Calculated properties

Formula; Symmetry; Functional; Result
tetragonal Pd3Cu; I4/mmm, tetragonal; r2SCAN meta-GGA; "product of resistivity and electron mean free path along the least favourable axis 12.1 ×10⁻¹⁶ Ω m²; transport spin polarization 13 %"
BaSr5Au6; Cmmm; r2SCAN meta-GGA; "free-carrier plasma frequency 4.88 eV; rms band velocity at the Fermi level 6.18 ×10⁵ m/s; interconnect figure of merit ρλ 13.5 ×10⁻¹⁶ Ω m²; smallest principal plasma frequency 4.77 eV; maximum Drude plasma frequency 5.05 eV; ρ × λ (best axis) 12.9 ×10⁻¹⁶ Ω m²"